Q: What does r2SCAN give for TlNi3S3 (P63/m, No. 176)?
A: The mean atomic volume is 18.6 Å³ per atom.

Q: What does r2SCAN give for a dilute H solute in Zr2GaC (P63/mmc)?
A: The C-site substitutional solution enthalpy of H is 1.24 eV, the heat of solution of hydrogen on the carbon sublattice at the solubility limit is 2.19 eV and the volume change per H atom substituting for C is -1.4 Å³.

Task: estimate the r2SCAN result for LaAl5 (Cmcm, No. 63).
Answer: bulk modulus 73 GPa

Q: What does r2SCAN give for a (11-21)-oriented surface of Gd2Zn6Ge3 (P-62m, No. 189)?
A: The γ_surf is 1.00 J m-2.

Q: What does LDA give for HfTa2N (P4/nmm, No. 129)?
A: The total magnetic moment per atom is 0.00 Bohr magnetons per atom.

Task: estimate the r²SCAN+U result for a (11-20)-oriented surface of Ca4CoO6 (R-3c, No. 167).
Answer: anion-site hydrogen adsorption energy ΔE_ads -1.82 eV

Task: estimate the r2SCAN result for the (11-20) surface of RuB (P-6m2).
Answer: γ_surf 3.12 J m-2

Task: estimate the r2SCAN result for a (1 1 1)-oriented surface of ZnAl2GeN4 (I-42m, No. 121) (remark: may be polar).
Answer: γ_surf 2.69 J m-2

Q: What does r2SCAN give for LiMg2Zn (Fm-3m, No. 225)?
A: The E_f is -0.14 eV per atom.

Q: What does r²SCAN+rVV10 give for a (1 1 2)-oriented surface of K2TeBr2Cl4 (I4/m, No. 87)?
A: The γ_surf is 0.19 J m-2.

Task: estimate the r²SCAN+rVV10 result for V(Cd)^0 in RbHoCdSe3 (Cmcm, No. 63) (Cd-rich).
Answer: E_form 2.90 eV

Q: What does HSEsol give for Ag4Zn7In4AsTe16 (I-4, No. 82)?
A: The theoretical band gap is 0.00 eV.

Q: What does r2SCAN give for SrPd2Zn2 (I4/mmm)?
A: The bulk modulus is 79 GPa.

Q: What does the study of adsorption in HSE06+D4 (starting from r²SCAN+rVV10's structures) give for a (1 0 0)-oriented surface of Ag2ZnSnTe4 (I-4, No. 82)?
A: The ΔE_ads of O (HSE06-D4) is 1.38 eV, the ΔE_ads of S (HSE06-D4) is -0.54 eV and the HSE06-D4 adsorption energy of O relative to that of S is 1.922 eV.

Q: What does r2SCAN give for V(S)^0 in skutterudite Sn3Ir2S3?
A: The net magnetic moment of the vacancy supercell relative to the pristine supercell is 0.00 μ_B.

Q: What does r2SCAN give for Cd2SiO4 (Pnma, No. 62)?
A: The G is 43 GPa and the Young's modulus is 115 GPa.